Computed values

We ran r²SCAN+rVV10//rev-vdW-DF2 on AlH(CH3)(ads) → Al(CH3)(ads) + H(ads) on Al/Cu-terminated θ-CuAl2(101) (remark: this method puts whole depositions too far uphill) and found that its reaction energy (each species adsorbed separately) is -0.33 eV.

We ran HSE06 on Si on Hf's site next to Ti on Hf's site in monoclinic HfO2 [P21/c] (in its lowest form at each charge) (remark: the spin is unsure; not checked against measurements) and found that its relaxation volume (charge -2, Fermi level at the valence band top) is 2.8 Å³, its relaxation volume (charge -2, Fermi level at the conduction band bottom) is 2.7 Å³, its slope of the formation energy with tensile biaxial strain in the (001) plane (charge -2, Fermi level at the valence band top) is -50 meV/% and its slope of the formation energy with tensile strain under uniaxial stress along [100] (charge -2, Fermi level at the valence band top) is -111 meV/%.

When the reaction HF* → F* + H* on Si-terminated Mo3Si(110) precovered with 8.9 F per nm² (1.35 nm² cell) is calculated with optB88-vdW//rev-vdW-DF2 (remark: the same calculation in rev-vdW-DF2 missed its lab check on clean surfaces' barriers; the surface itself rearranges; any barrier to entering the layer is left out), the energy of the transition state relative to the gas-phase reactant is 0.03 eV.

When the N_O-Hf_Al complex in corundum (Al2O3) (charge +1, spin 1/2, about C1 symmetry, nucleus: Al with 5 O at 1.81 to 2.04 Å and 1 N at 1.93 Å, 1.93 Å from the atom with the most spin) is calculated with DD-PBE0 on HSE06 geometries (remark: the isotropic part lacks core polarization), the isotropic ²⁷Al hyperfine coupling a is -23.5 MHz and the axial ²⁷Al hyperfine coupling b (A∥ = a + 2b) is 1.35 MHz.

We ran B2GP-PLYP-D3(BJ)//ωB97X-D3(BJ) on the gas-phase dissociative ionization e⁻ + Hf(SiCl3)(NMe2)3 → Hf(NMe2)3 + SiCl3⁺ + 2 e⁻ (remark: not checked against measurements) and found that its thermochemical threshold energy at 0 K is 11.53 eV.

We ran r²SCAN+rVV10 with HSE06 band edges on interstitial As in Bi3SbTe6 [R-3m] (an ordered alloy, in the growth that favours it most, with chemical potentials relative to the elements of 0 eV for As) (remark: a lower state may be missing; not checked against measurements) and found that its formation energy with Fermi level in mid gap is 1.74 eV.

When a Zn atom (bonded to 4 O; 2.26 Å from the defect) at an O vacancy (charge +2; the missing O was bonded to 1 Ga and 3 Zn; nearest metals Ga at 1.8 Å, Zn at 2.2 Å, Zn at 2.3 Å, Zn at 2.3 Å and Zn at 3.1 Å) in amorphous gallium zinc oxide with an atomic Ga:Zn ratio of 1:2 is calculated with LAK on r²SCAN geometries (remark: such values missed their lab check; a learned potential made the glass), the quadrupole coupling C_Q of ⁶⁷Zn is 45.8 MHz.

We ran ωB97M-V//ωB97X-D3(BJ) on the gas-phase abstraction Ni(dmap)2 + CH3 → Ni(CH3N(CH2)CH2CH(CH3)O)(dmap) + CH4 (dmap: 1-dimethylamino-2-propoxide) (remark: spin-contaminated) and found that its Eckart tunneling factor at the highest transition state (100 °C) is 12, its Eckart tunneling factor at the highest transition state (200 °C) is 4.1, its Eckart tunneling factor at the highest transition state (300 °C) is 2.5 and its Eckart tunneling factor at the highest transition state (400 °C) is 1.9.

We ran r2SCAN on a Ga atom (bonded to 4 O; 2.94 Å from the defect) at interstitial H (charge +1; as a hydroxyl; nearest metals In at 2.6 Å, In at 2.7 Å, In at 2.7 Å, Zn at 2.9 Å and Ga at 2.9 Å) in a-InGaZnO (In:Ga:Zn = 5:1:6) (remark: such values missed their lab check; a learned potential made the glass; includes a lasting rearrangement of the glass) and found that its quadrupole coupling C_Q of ⁷¹Ga is 25.1 MHz and its field-gradient asymmetry η is 0.81.

When the reaction Si-O + HBr → Si-Br + H-O of one molecule with one Si-O bond in amorphous fluorinated silicon oxide (SiOF) with 7 at.% fluorine (simulation cell Si36F8O68) (in the product, at one 1.63 Å Si–O bond picked for a low product, with the attacked Si bonded to 4 O, and the leaving O to 2 Si at 128° to the bond) is calculated with r²SCAN+rVV10 (remark: the glass is a bond-switching model), the distance from the attacked Si to the leaving O is 3.38 Å, the distance from the attacked Si to the molecule's Br is 2.21 Å, the distance from the molecule's Br to the transferred H is 5.39 Å and the distance from the leaving O to the transferred H is 0.97 Å.

When CH3OH* → CH2OH* + H* on EtCp-precovered Mo(110) (2.3 EtCp/nm²) (A = 1.75 nm²) is calculated with r²SCAN+rVV10//rev-vdW-DF2 (remark: the same calculation in rev-vdW-DF2 missed its lab check on clean surfaces' barriers), the activation barrier from the adsorbed reactant is 0.78 eV and the reverse activation barrier from the separately adsorbed products is 1.63 eV.

When a free-standing (100) slab of polar orthorhombic (Pca21) Hf0.5Zr0.5O2 with 6 cation layers (polar axis c, Hf and Zr in alternate planes, 1×2 cell, bare, doped with 1 Ce for Hf per 51 Å² cell, dopants in the middle layers) is calculated with PBEsol on r²SCAN+rVV10 geometries (remark: not checked against measurements; its sign can depend on which middle layer the dopants took), the change on doping in the vacuum-level step (face with the higher vacuum level before doping minus face with the lower vacuum level before doping) is 0.04 eV.